DFT results

DD-PBE0 gives AgGa5S4Se4 (P-42m) a calculated Eg of 1.57 eV.

LDA predicts that MgZnIn2F6 (Fm-3m) has a calculated Eg of 2.54 eV.

HSE06 gives Sr2ZrO3F2 (P4/nmm) a calculated Eg of 5.18 eV.

HISS gives HfVCS (P-6m2) (at the lattice parameters of HfNbCS) a calculated Eg of 0.00 eV.